Simulation summary

Substitutional Hf on the Al site (Hf_Al) in rhombohedral lanthanum aluminate was studied in HSE06 hybrid DFT (remark: this charge state isn't settled), where its distance between Hf and its nearest neighbor O in the +1 charge state equals 2.02 Å and its Hf off-site displacement, q = +1 equals 0.00 Å.